Calculated properties

compound	symmetry	system	method	result
Co(111) slab	Fm-3m	16.2 Å thin film	DFT-PBE	mean distance to the closest neighbouring atom 2.450 Å; vertical distance between the film's topmost and bottommost nuclei 14.14 Å; shortest interatomic distance 2.432 Å
anatase-type ZrO2(110) slab	-	4.2 Å thin film	DFT-PBEsol	E_vac − E_VBM 5.3 eV